First-principles data

pair of neutral Os and Tl atoms in vacuum, lowest electronic state found, head-on collision, vs. center-of-mass energy
functional: scalar-relativistic Hartree-Fock
remark: not checked against measurements
distance of closest approach (at 300 eV): 1.038 Å
distance of closest approach (at 1000 eV): 0.789 Å
distance of closest approach (at 3000 eV): 0.594 Å